1. GeSSe [Pc]: LDA a-axis lattice constant 6.106 angstrom, cell length b 7.745 angstrom, lattice constant c 6.129 angstrom, ρ 4.294 g/cm³, nearest-neighbor distance averaged over all atoms 2.269 angstrom, cell angle beta (conventional cell) 101.4 ° [expt.: GeSSe (α): density 4 g/cm³]
2. NbSSe [No. 187], Ta dopant on a Nb site (TaNb) (next to 6 S), substitution level 1/8: PBE+D3(BJ) a-axis lattice constant 3.358 angstrom, lattice constant c 12.23 angstrom, average nearest-neighbor distance at the 6-coordinate dopant site 2.475 angstrom, volumetric strain based on volume per atom 0.131 %
3. In$_2$PSb [No. 160], S dopant on a P site (SP), 14.3% S doping: PBE a-axis lattice constant 4.489 angstrom, lattice constant c 21.80 angstrom, average nearest-neighbor distance at the 4-coordinate dopant site 2.757 angstrom, volumetric strain based on volume per atom 1.270 %
4. ScIn$_3$Al$_2$N$_6$ [No. 156], O dopant on a N site (ON) (next to 3 Al and 1 In), substitution level 1/24: PBE a-axis lattice constant 3.417 angstrom, lattice constant c 16.64 angstrom, average nearest-neighbor distance at the 4-coordinate dopant site 2.174 angstrom, volumetric strain based on volume per atom 0.661 %
5. Mn$_2$RuPtP$_2$ [No. 31]: PBEsol a-axis lattice constant 3.631 angstrom, cell length b 6.099 angstrom, lattice constant c 7.083 angstrom
6. Li$_4$Cd$_2$PbSn [No. 166]: PBE a-axis lattice constant 4.805 angstrom, lattice constant c 23.57 angstrom
7. LiNbWO$_6$ [No. 146]: PBE a-axis lattice constant 5.253 angstrom, lattice constant c 13.73 angstrom
8. TiMnGa$_2$ [No. 47]: PBEsol a-axis lattice constant 2.720 angstrom, cell length b 3.778 angstrom, lattice constant c 5.499 angstrom, ρ 7.119 g/cm³, nearest-neighbor distance averaged over all atoms 2.646 angstrom, minimum distance between any two atoms 2.599 angstrom